First-principles data

We ran detailed balance with unit sticking on r2SCAN+rVV10//rev-vdW-DF2 on Al(CH3)2Cp adsorbed on Al/Rh-terminated RhAl(110) (remark: the same calculation in rev-vdW-DF2 missed its lab check on binding energies) and found that its log10(k_d/s⁻¹) for desorption at 200 °C is -9.3, its log10(k_d/s⁻¹) for desorption at 300 °C is -4.1 and its log10(k_d/s⁻¹) for desorption at 400 °C is -0.5.
When SiH2Br2(ads) on TaSi2(10-12) with Si termination is calculated with detailed balance with unit sticking on optB88-vdW//rev-vdW-DF2 (remark: the same calculation in rev-vdW-DF2 missed its lab check on binding energies; some starts fell apart, so it may be short-lived), the log10(k_d/s⁻¹) for desorption at 200 °C is 8.3, the log10(k_d/s⁻¹) for desorption at 300 °C is 9.8 and the log10(k_d/s⁻¹) for desorption at 400 °C is 10.8.
We ran detailed balance with unit sticking on rev-vdW-DF2 on HMe-amd adsorbed on Ru/Si-terminated CsCl-type RuSi(110) (HMe-amd: N,N'-dimethylacetamidine) (remark: this method missed its lab check on binding energies) and found that its log10(k_d/s⁻¹) for desorption at 200 °C is 4.7, its log10(k_d/s⁻¹) for desorption at 300 °C is 7.0 and its log10(k_d/s⁻¹) for desorption at 400 °C is 8.5.
When CH3CHO adsorbed on the Mo(110) surface is calculated with detailed balance with unit sticking on rev-vdW-DF2 (remark: this method missed its lab check on binding energies), the log10(k_d/s⁻¹) for desorption at 200 °C is -4.5, the log10(k_d/s⁻¹) for desorption at 300 °C is -0.7 and the log10(k_d/s⁻¹) for desorption at 400 °C is 2.0.
We ran detailed balance with unit sticking on rev-vdW-DF2 on CH3F adsorbed on the Ru(0001) surface (remark: this method missed its lab check on binding energies) and found that its log10(k_d/s⁻¹) for desorption at 200 °C is 12.1, its log10(k_d/s⁻¹) for desorption at 300 °C is 12.4 and its log10(k_d/s⁻¹) for desorption at 400 °C is 12.6.
When CH2CHOH adsorbed on Pt(111) is calculated with detailed balance with unit sticking on r2SCAN+rVV10//rev-vdW-DF2 (remark: the same calculation in rev-vdW-DF2 missed its lab check on binding energies), the log10(k_d/s⁻¹) for desorption at 200 °C is -1.1, the log10(k_d/s⁻¹) for desorption at 300 °C is 2.1 and the log10(k_d/s⁻¹) for desorption at 400 °C is 4.3.
We ran detailed balance with unit sticking on rev-vdW-DF2 on F adatom on Si-terminated IrSi(011) (b < a < c setting) (remark: this method missed its lab check on binding energies) and found that its log10(k_d/s⁻¹) for desorption at 200 °C is -43.6, its log10(k_d/s⁻¹) for desorption at 300 °C is -33.4 and its log10(k_d/s⁻¹) for desorption at 400 °C is -26.3.
When Si3H8 adsorbed on Co/Si-terminated CoSi(100) is calculated with detailed balance with unit sticking on r2SCAN+rVV10//rev-vdW-DF2 (remark: the same calculation in rev-vdW-DF2 missed its lab check on binding energies; an adsorbate has partly split; some starts fell apart, so it may be short-lived; the slab's lower magnetic state isn't used), the log10(k_d/s⁻¹) for desorption at 200 °C is -23.2, the log10(k_d/s⁻¹) for desorption at 300 °C is -15.8 and the log10(k_d/s⁻¹) for desorption at 400 °C is -10.7.
When chd adsorbed on Ir(211) (chd: 1,3-cyclohexadiene) is calculated with detailed balance with unit sticking on optB88-vdW//rev-vdW-DF2 (remark: the same calculation in rev-vdW-DF2 missed its lab check on binding energies), the log10(k_d/s⁻¹) for desorption at 200 °C is -16.4, the log10(k_d/s⁻¹) for desorption at 300 °C is -10.4 and the log10(k_d/s⁻¹) for desorption at 400 °C is -6.2.
We ran detailed balance with unit sticking on rev-vdW-DF2 on AlClI2 adsorbed on Al-terminated Al3Ti(110) (remark: this method missed its lab check on binding energies; some starts fell apart, so it may be short-lived) and found that its log10(k_d/s⁻¹) for desorption at 200 °C is -6.6, its log10(k_d/s⁻¹) for desorption at 300 °C is -2.5 and its log10(k_d/s⁻¹) for desorption at 400 °C is 0.4.
When AlH2(CH3)(ads) on RuAl(100) with Al termination is calculated with detailed balance with unit sticking on RPBE//rev-vdW-DF2 (remark: the same calculation in rev-vdW-DF2 missed its lab check on binding energies), the log10(k_d/s⁻¹) for desorption at 200 °C is -1.6, the log10(k_d/s⁻¹) for desorption at 300 °C is 1.8 and the log10(k_d/s⁻¹) for desorption at 400 °C is 4.1.
When CH3C(CH2)CH3 surface species on an WSi2(112) slab (tetragonal, Si-terminated) is calculated with detailed balance with unit sticking on optB88-vdW//rev-vdW-DF2 (remark: the same calculation in rev-vdW-DF2 missed its lab check on binding energies), the log10(k_d/s⁻¹) for desorption at 200 °C is 5.2, the log10(k_d/s⁻¹) for desorption at 300 °C is 7.4 and the log10(k_d/s⁻¹) for desorption at 400 °C is 8.9.
We ran detailed balance with unit sticking on r2SCAN+rVV10//rev-vdW-DF2 on NH3 adsorbed on Si-terminated TiSi(210) (axes b < c < a) (remark: the same calculation in rev-vdW-DF2 missed its lab check on binding energies) and found that its log10(k_d/s⁻¹) for desorption at 200 °C is 2.5, its log10(k_d/s⁻¹) for desorption at 300 °C is 4.7 and its log10(k_d/s⁻¹) for desorption at 400 °C is 6.2.
When H2 adsorbed on the Ni/Si-terminated NiSi(111) surface is calculated with detailed balance with unit sticking on r2SCAN+rVV10//rev-vdW-DF2 (remark: the same calculation in rev-vdW-DF2 missed its lab check on binding energies), the log10(k_d/s⁻¹) for desorption at 200 °C is 11.0, the log10(k_d/s⁻¹) for desorption at 300 °C is 11.0 and the log10(k_d/s⁻¹) for desorption at 400 °C is 10.9.
We ran detailed balance with unit sticking on rev-vdW-DF2 on HN(CH3)2 adsorbed on Si-terminated ZrSi2(021) (axes c < a < b) (remark: this method missed its lab check on binding energies) and found that its log10(k_d/s⁻¹) for desorption at 200 °C is 6.7, its log10(k_d/s⁻¹) for desorption at 300 °C is 8.5 and its log10(k_d/s⁻¹) for desorption at 400 °C is 9.7.
When CH3CHCH2 adsorbed on the Hf/N-terminated HfN(100) surface is calculated with detailed balance with unit sticking on r2SCAN+rVV10//rev-vdW-DF2 (remark: the same calculation in rev-vdW-DF2 missed its lab check on binding energies; the program warned about an electronic state), the log10(k_d/s⁻¹) for desorption at 200 °C is 2.2, the log10(k_d/s⁻¹) for desorption at 300 °C is 4.8 and the log10(k_d/s⁻¹) for desorption at 400 °C is 6.6.